{"compound": "LaYBC2", "space_group": "I4mm, tetragonal", "system": "neutral missing La atom (v_La), 25-atom host supercell", "method": "r²SCAN", "mean outward displacement of first-shell atoms from the defect site [angstrom]": 0.154, "max. displacement of host atoms [angstrom]": 0.343}
{"compound": "MgHfZn", "space_group": "P4/nmm, tetragonal", "system": "(100) facet, 9.6-Å-thick slab", "method": "HSE", "remark": "doubtful: it includes the strain energy of another functional's geometry", "surface energy σ [J m-2]": 1.38}
{"compound": "ZrMo3S7Cl", "space_group": "P1", "system": "far pair", "method": "PET-OMAD-S (machine-learned potential)", "remark": "doubtful: it includes the strain energy of another functional's geometry", "pairwise interaction energy ΔE_int (positive = repulsive) [eV]": 1.615}
{"compound": "Ti2VMo2", "system": "(0001) film, roughly 14 angstroms thick, using the ordered phase's crystallographic axes, outermost titanium atoms replaced by niobium", "method": "HSE", "theoretical band gap [eV]": 0.00}
{"compound": "Ba2MnWO6", "space_group": "I4/mmm, tetragonal", "system": "Mo at the W position (Mo_W), substituted fraction x = 1/4", "method": "GGA-PBEsol", "remark": "not the ground state", "substitution energy E_sub [eV]": 0.88}
{"compound": "Sc5PtNi4", "space_group": "P4/mmm, tetragonal", "system": "(110) facet, 8.9-Å-thick slab", "method": "HISS", "remark": "doubtful", "electronic DOS in a window of about ±0.2 eV centered on the Fermi energy [states/eV per atom]": 0.503}
{"compound": "ThRu4P12", "space_group": "Im-3, cubic", "system": "neutral missing Ru atom (v_Ru), supercell size: 34 atoms, reference: pure elements", "method": "r²SCAN", "energy of formation [eV]": 6.03}
{"compound": "SrTiF5", "space_group": "C2/c, monoclinic", "system": "Zr at the Ti position (Zr_Ti), substituted fraction x = 1/4", "method": "HSE", "remark": "doubtful: the run may have ended in a false, metastable or unconverged electronic or spin state", "theoretical occupied-unoccupied gap [eV]": 0.046}